Within HSE06@PBE, monoclinic YNbO4 (010) (5.5 Å film) is found to have an E_vac − E_CBM of 2.38 eV.
Within HSE06, tetragonal YScN2 (110) (#123) (7.0 Å film) is found to have an E_vac − E_CBM of 2.55 eV.
A lead substitutional on indium in a sheet of ordered In0.5Ga0.5Se (1 in 8) was studied in PBEsol (remark: doubtful), where its E_vac − E_CBM equals 4.45 eV.
monoclinic Hg2As3I (001) (#15) (4.2 Å film) was studied in HSE06, where its E_vac − E_CBM equals 3.53 eV.
orthorhombic Ga3PAs2 (100) (#44) (3.9 Å film) was studied in PBE, where its E_vac − E_CBM equals 3.64 eV.
When SiO2 (amorphous) is measured, the electron affinity is 0.9 eV (298 K). A (100) slab of stishovite (SiO2) (12.6 Å film) was studied in LDA, where its E_vac − E_CBM equals 4.11 eV.
A two-dimensional crystal of MoSe2 was studied in PBE, where its E_vac − E_CBM equals 3.69 eV.
Within r²SCAN, a two-dimensional crystal of 2H-WSSe (#186) (4 layers) (remark: doubtful) is found to have an E_vac − E_CBM of 5.81 eV.
The (11-20) surface of AlBNP (P3m1) (7.9 Å film) was studied in PBEsol, where its E_vac − E_CBM equals 3.53 eV.
monoclinic ZrS2 (010) (#14) (9.5 Å film) was studied in vdW-DF-cx, where its E_vac − E_CBM equals 3.18 eV.
Within PBEsol, a two-dimensional crystal of Sb2SeTe2 (remark: doubtful) is found to have an E_vac − E_CBM of 4.66 eV.
Within PBE, the (100) surface of monoclinic InGaO3 (C2/m) (12.9 Å film) is found to have an E_vac − E_CBM of 4.99 eV.
Within WC, rhombohedral AlInO3 (11-20) (#161) (5.2 Å film) is found to have an E_vac − E_CBM of 4.76 eV.
A (0001)-oriented slab of GeO2 (about 10 Å thick, with Se for the outermost O) was studied in r2SCAN+D3(BJ), where its E_vac − E_CBM equals 5.41 eV.
The (010) surface of BiSbSTe2 (Cm) (6.3 Å film) was studied in PBEsol, where its E_vac − E_CBM equals 4.52 eV.
A two-dimensional crystal of WMoTe3Se was studied in LAK (remark: doubtful), where its E_vac − E_CBM equals 3.63 eV.